[r2SCAN+rVV10] Sr2Ga7Ge [P-4m2]: magnetic moment = 0.00 μ_B/atom
[r²SCAN] BaZr(BO3)2 [R-3]: r2SCAN electronic dielectric constant = 3.27
[r²SCAN] Ce3Co2Si4 (cerium cobalt silicide) [C2/m]: bulk modulus B_0 = 87 GPa
[r²SCAN] CdBiSb [P1]: elastic shear modulus = 14 GPa, E-modulus = 35 GPa